Simulation summary

* single Co adatom on Cu(100) with Pb in a quarter of its top layer: r²SCAN+rVV10 (remark: this method missed its lab check on metal adatoms; the adatom is metastable, as it's lower once it enters or rearranges the surface; the added element's arrangement is assumed) adsorption energy from the free atom (negative if bound) -3.058 eV
* a single Cu adatom on Ag(110): RPBE (remark: the same calculation in r2SCAN+rVV10 missed its lab check on metal adatoms) adsorption energy from the free atom (negative if bound) -2.401 eV